Simulation summary

Compound, Symmetry, Case, Functional, Density of states within about 0.4 eV of the Fermi level [states/eV per atom], Spin polarisation near the Fermi level [%], Net spin moment of the cell [μB], Largest spin moment on one atom [μB]
Pd₄NiCu₃, P4/mmm, "neutral Cu-on-Pd antisite (CuPd), 32 atoms per supercell", GGA-PBEsol, 0.950, -33.53, 5.175, 0.848